At the HSE level, the zinc-zirconium pair (Zn_Al–Zr_Al) in AlN (charge +1, spin 1/2, about Cs symmetry, nucleus: N with 3 Al at 1.90 Å and 1 Zn at 2.18 Å, with the most spin) shows an isotropic part of the nitrogen-14 hyperfine tensor of 16.7 MHz, a dipolar hyperfine coupling T of ¹⁴N (A∥ = A_iso + 2T) of 29.2 MHz, a ¹⁴N NQCC of 5.44 MHz, a quadrupole asymmetry parameter of 0.00, an integrated spin magnetization in the atom's Voronoi volume of 0.609 electrons and a s-orbital spin population in the atom's PAW sphere of 0.014 electrons.